First-principles data

Compound	Symmetry	Case	Method	Remark	Specific surface energy [J/m^2]
Sc5Pt9Si7 (scandium platinum silicide)	P-6, No. 174	(10-11) slab	r²SCAN	-	1.84
chalcopyrite ZnSiP2	-	(102) slab	r²SCAN	-	1.01
Pa4Ge3 (protactinium germanide)	I-43d, No. 220	(611) slab	PBEsol	-	1.52
Pb2AcIBrF5	C2, No. 5	(13-1) slab	r²SCAN+rVV10	-	0.51
FeCoSi2 (iron cobalt silicide)	P21, No. 4	(20-1) slab	r²SCAN	-	2.37
W2MnB4 (tungsten manganese boride)	Immm, No. 71	(015) slab	r²SCAN	-	2.11
Nb2MoGe2 (niobium molybdenum germanide)	P4/mbm, No. 127	(221) slab	r²SCAN	-	1.62
BaAuSb (barium gold antimonide)	F-43m, No. 216	(210) slab	r²SCAN	perhaps lowered by a distortion	0.21
CoIr2	P63/mmc	(0001) surface	r²SCAN	-	1.90
ScNb2Os4Al	P4/mmm	(101) surface	r²SCAN	-	3.27
Sc2CS	P63/mmc, No. 194	(10-11) slab	r²SCAN	-	1.55
KBa3CaB3N6	R-3m	(32-51) surface	r²SCAN	may be polar	0.96
Chevrel-phase MgMo3Se4	P-1	(100) surface	r²SCAN+rVV10	-	0.42
Zn13InAsS13	R3, No. 146	(3-2-18) slab	r²SCAN	-	0.55
intermetallic ZrNi4In	F-43m, No. 216	(111) slab	r²SCAN	-	1.83
Ti4Co7Ge (titanium cobalt germanide)	P-3m1, No. 164	(01-11) slab	r²SCAN	-	2.36
Zn5Ni24VO30 (zinc nickel vanadium oxide)	C2/m, No. 12	(100) slab	r²SCAN+U	-	1.71
SrLaMgSbO6	P21, No. 4	(001) slab	r²SCAN	-	1.36
SrIn2Se4	R-3m	(0001) surface	r²SCAN+rVV10	-	0.13
intermetallic Li2Ni3Al2	I4/mmm, No. 139	(001) slab, spin polarization neglected	r²SCAN	-	0.34
AgHg2BS4	Pmn21, No. 31	(110) slab	r²SCAN	-	0.19
tetragonal CsAuI3 perovskite	I4/mmm, No. 139	(001) slab	r²SCAN+rVV10	-	0.24
Rb2CeS3 (rubidium cerium sulfide)	C2/m, No. 12	(021) slab	r²SCAN+rVV10	-	0.49
KSc(CO3)2	R-3, No. 148	(0001) slab	r²SCAN	-	0.36